With DD-r²SCAN, we obtain for N_i in beta-Ga2O3 (C2/m) (spin-polarized, total moment 1 μB at charge state 0 and 0 μB at charge state -1, not the lowest-energy structure but a metastable one at charge state 0) (remark: the carrier changes its orbital on the way; the host also self-traps holes; from an extrapolated curve; such barriers missed their lab check, and real ones can be far lower) a classical hole capture barrier at charge -1 from the configuration coordinate diagram of 0.63 eV.
With RPBE on rescaled rev-vdW-DF2 geometries, we obtain for Cl substituting for one Si atom in the top layer of Si/Ti-terminated Ti5Si3(0001) (remark: the same calculation in rev-vdW-DF2 missed its lab check on pure metals; metastable, as the impurity lies lower away from the site) an E_f(Cl_Si) vs. HCl(g) − 0.5 H2(g) and solid Si of -0.04 eV and an E_segr from a like site at 5.1 Å depth to this site (negative if exothermic) of -2.90 eV.
Calculations on Si_O in A-type La2O3 (on the 2d site with 4 La + 3 O neighbours at a mean 2.60 Å, with the pure elements as reservoirs) with r²SCAN with HSE06 band edges (remark: an unsure finite-size correction; not checked against measurements) yield a formation energy (EF = Eg/2) of 4.26 eV and an equilibrium charge state for a mid-gap Fermi level of 6 e.
With r2SCAN meta-GGA, we obtain for one K interstitial in carbon-doped oxide (SiCOH) with a methyl-to-Si ratio of 1/3 (q = +1, ensemble mean over amorphous models, lowest-energy site in each) (remark: the glass is a bond-switching model) a net atomic charge of K from Bader analysis of 0.92 e and a spin moment of the whole cell (N↑ − N↓) of 0 μB.
With PBEsol ΔSCF on r²SCAN+rVV10 geometries, we obtain for an F atom (bonded to Ti of the surface) of the adsorbed product of the step MoF6 → MoF5* + F* on bare TiN(100) (coverage 0.86 per nm²) (remark: not checked against measurements; the program warned about the relaxation's electronic state; may be in another magnetic state; the product may have lower forms) a F 1s binding energy shift relative to F bonded to Mo in gas-phase MoF6 (work function of the adsorbate-free surface added) of -6.59 eV.
With RPBE on r²SCAN geometries, we obtain for Co migration by the vacancy mechanism in VN (P-6m2) (on N's site, paired with a vacancy of N) (remark: not checked against measurements; an upper bound; a lower path may be missing; activation energies built on it missed their lab check) a migration barrier within the (001) plane of 3.24 eV and a highest transition-state energy among the impurity hops, referenced to the ground-state impurity–vacancy complex of 1.52 eV.
With scalar-relativistic r²SCAN, we obtain for a two-atom system of uncharged Rb and La in free space (ΔE = E_pair − ΣE_atom, lowest electronic state identified) (remark: not checked against measurements) an interatomic potential energy U(r) at r = 0.35 Å of 8101.3 eV, an interatomic potential energy U(r) at r = 0.4 Å of 5534.6 eV, an interatomic potential energy U(r) at r = 0.45 Å of 3943.8 eV, an interatomic potential energy U(r) at r = 0.5 Å of 2915.7 eV, an interatomic potential energy U(r) at r = 0.6 Å of 1691.1 eV and an interatomic potential energy U(r) at r = 0.7 Å of 995.3 eV.
Calculations on three-coordinated Si defect (2 × Si, 1 × O neighbors) near the interface of Si(001) with a SiO2/Hf0.5Zr0.5O2 stack, SiO2 next to the Si (0.6 Å into the Si from interface 1, the upper (001) face of Si against SiO2, total charge 0, reaction: Si• + H2 → Si-H + H) with HISS (remark: one path at one site in one model; the released atom ends up bonded, not free; the same calculation in HSE06 missed its lab check) yield an energy of the reaction-path starting point relative to the neutral dangling bond and H2 at infinite separation of 0.11 eV, a saddle-point energy relative to the neutral dangling bond and H2 at infinite separation of 1.13 eV, an energy of the reaction-path end point relative to the neutral dangling bond and H2 at infinite separation of 0.27 eV and a ΔE_rxn (separated reactants → separated products) of 0.93 eV.
Calculations on Va_Ti (q = 0) in TiSi2 (Fddd) (Δμ_Ti = 0 relative to the pure element) with PBEsol on rescaled r²SCAN geometries (remark: not checked against measurements) yield a formation energy E_f of 4.15 eV.
Calculations on a Zn atom (bonded to 4 O; 3.87 Å from the defect) at interstitial H (charge -1; as a hydroxyl; nearest metals Ga at 2.4 Å, Zn at 2.4 Å, Zn at 2.7 Å, Zn at 3.1 Å and Zn at 3.2 Å) in a-Ga-Zn-O (cation ratio Ga:Zn = 1:1) with r2SCAN meta-GGA (remark: such values missed their lab check; a learned potential made the glass; metals trap two of the electrons, and in HSE06 such forms are almost never as stable as charge +1; includes a lasting rearrangement of the glass; the sign means little, as η is near 1) yield a QCC C_Q for Zn-67 of 11.2 MHz and a quadrupole asymmetry parameter η of 0.99.
Calculations on a vacuum-separated ZrO2 (111) slab containing 5 cation layers and constructed from the monoclinic structure (space group P21/c) (1×2 lateral cell, bare surfaces) with r²SCAN+rVV10 (remark: not checked against measurements) yield a mean Bader charge of the cations in cation layer 1, counted inward from the surface and averaged over the two faces of 2.63 e, a mean Bader charge of the cations in cation layer 2, counted inward from the surface and averaged over the two faces of 2.67 e and a mean Bader charge of the cations in cation layer 3, counted inward from the surface and averaged over the two faces of 2.67 e.
Calculations on the reaction GaFI2(g) → GaFI(g) + I(g) with ωB97M-V//ωB97X-D3(BJ) (remark: not checked against measurements) yield a BDE(0 K) of 2.72 eV.
Calculations on a single Mo adatom on monolayer h-BN (unreacted with the surface) with rev-vdW-DF2 (remark: the same calculation in r2SCAN+rVV10 missed its lab check) yield a −E_ads, relative to the free atom (positive for stable adsorption) of 0.26 eV.
With optB88-vdW//rev-vdW-DF2, we obtain for atomic Cl adsorbed on Al-terminated θ-CuAl2(001) precovered with 6.8 CH3 per nm² (in-plane cell area 1.46 nm²) (remark: the same calculation in rev-vdW-DF2 missed its lab check on clean surfaces; the surface itself rearranges) an adsorption energy ΔE_ads (exothermic negative) of -3.52 eV and an adsorption energy relative to that on the clean surface (positive = destabilized) of 0.42 eV.
Calculations on the reaction MoH(Cp)* → MoH* + (Cp)* on Mo/N-terminated β-Mo2N(001) with r²SCAN+rVV10//rev-vdW-DF2 (remark: this method puts whole depositions too far uphill) yield a reaction energy relative to isolated adsorbed species, without coadsorbate interactions of 1.11 eV.
With r2SCAN meta-GGA, we obtain for an In atom (bonded to 6 O; to 5 O without the defect; 3.44 Å from the defect) at interstitial H (charge -1; as a hydroxyl; nearest metals Zn at 2.3 Å, Zn at 2.3 Å, Zn at 2.5 Å, In at 2.6 Å and Ga at 2.7 Å) in amorphous In-Ga-Zn oxide (In:Ga:Zn = 5:1:6) (remark: not checked against measurements; a learned potential made the glass; it may ionize in a larger cell; metals trap two of the electrons, and in HSE06 such forms are almost never as stable as charge +1; includes a lasting rearrangement of the glass; without the cell's charged background, about 0.2 eV higher per unit of positive charge; with the core hole its sign may differ) an initial-state chemical shift of the In 1s binding energy from its mean in the defect-free film of -0.27 eV and an initial-state In 1s core-level binding energy shift relative to the same atom in the defect-free structure of -0.31 eV.
Calculations on a regular Si-Si bond with added H (charge 0; spin moment 1 μB; 0.5 Å into the Si from the interface; nearest its centre are Si at 0.7 Å, O at 1.3 Å and O at 1.9 Å) in a stack of SiO2/Si(001) (model 3) with PBEsol on HSE06 geometries (remark: atoms' shifts narrowly missed their lab check; one small model of the interface; the passivant doesn't stay bonded at the defect; the named bond stays whole, and another breaks) yield a defect-induced Si 2p core-level binding-energy shift without final-state effects, for an individual atom 0.7 Å from the defect centre of 0.10 eV, a defect-induced O 1s core-level binding-energy shift without final-state effects, for an individual atom 1.3 Å from the defect centre of 0.04 eV, a defect-induced O 1s core-level binding-energy shift without final-state effects, for an individual atom 1.9 Å from the defect centre of 0.03 eV, a defect-induced Si 2p core-level binding-energy shift without final-state effects, for an individual atom 2.2 Å from the defect centre of -0.13 eV, a defect-induced Si 2p core-level binding-energy shift without final-state effects, for an individual atom 3.0 Å from the defect centre of 0.03 eV and a defect-induced Si 2p core-level binding-energy shift without final-state effects, for an individual atom 3.1 Å from the defect centre of -0.14 eV.
Calculations on the dissociation of an isolated CoCl(CO)3 molecule into Co(CO)3 and Cl⁻ upon capture of a free electron with ωB97M-V//ωB97X-D3(BJ) (remark: not checked against measurements; a ground state's spin is unsure) yield a thermodynamic threshold (T = 0 K) of 0.05 eV.
With RPBE//r²SCAN+rVV10, we obtain for the etch reaction AlF3(s) + 2 H(Me2amd)(g) → AlF(Me2amd)2(g) + 2 HF(g) (Me2amd = N,N'-dimethylacetamidinate) of crystalline AlF3 (R-3c) (remark: only r2SCAN+rVV10 has a lab check's verdict) an overall reaction energy per atom removed of 2.34 eV.
With r²SCAN+rVV10 on rev-vdW-DF2 geometries, we obtain for an ordered monolayer of the amine C12H27N (R-NH2 → RNH2*, R = dodecyl) on bare Mo(110) (3.58 molecules per nm², 1 per cell) (remark: this kind of calculation missed its lab check; such changes were mostly too negative) a work function shift ΔΦ on coating of -2.43 eV.
Calculations on Ni5 cluster on defective freestanding 1L-MoS2, with 1 of every 16 top-face S atoms missing (best structure from the search, no reaction with the substrate) with r²SCAN+rVV10 (remark: this method missed its lab check; rests on an intact structure that is metastable against reacting with the surface) yield an E/atom above the bulk metal of 1.20 eV and a mean adsorption energy per atom relative to free atoms (positive = exothermic) of 3.65 eV.
With HSE06 ΔSCF on r²SCAN geometries, we obtain for a Ga atom (neighbours O at 1.90, 1.94, 1.98 and 1.98 Å; H at 1.61 Å; nearest metal In at 2.97 Å; 1.61 Å from the defect) at an O vacancy holding one H (charge -1; as H on metal; the missing O was bonded to 2 In, 1 Ga and 1 Zn; nearest metals In at 2.1 Å, Ga at 2.1 Å, Zn at 2.2 Å, In at 2.3 Å and Zn at 3.3 Å) in amorphous InGaZnO4 (remark: not checked against measurements; a learned potential made the glass; it may ionize in a larger cell; metals trap two of the electrons, and in HSE06 such forms are almost never as stable as charge +1; without the cell's charged background, about 0.2 eV higher per unit of positive charge) a core-electron binding energy shift ΔCEBE of Ga 2p from the Ga mean in the defect-free film of 0.20 eV.
Calculations on gaseous AlCl(OtBu)⁻ (singlet, anion of: (tert-butoxo)chloroaluminium) with ωB97X-D3(BJ) yield a zero-point vibrational energy of 3.452 eV.
With PBE0-D3(BJ), we obtain for the gas-phase reaction Si(OtBu)4 → Si(OH)(OtBu)3 + Me2C=CH2 (remark: not checked against measurements) a ΔH‡ (298 K), one step of 224.9 kJ mol⁻¹ and a ΔS‡ (298 K, 1 bar), one step of 25 J/(mol K).